Computed values

(NH₂ + H)/Si(100)-(2×1) (one pair per dimer, all NH₂ on one side of the row), In atom (bonded to 3 C, and to N of the surface) of intact adsorbed InMe3, 0.85 nm⁻² coverage by r2SCAN+rVV10 → shortest bond length In-C 2.18 Å, longest bond length In-C 2.20 Å, bond length In-N (to the surface) 2.39 Å, height above the adsorbate-free surface's top heavy atom 2.0 Å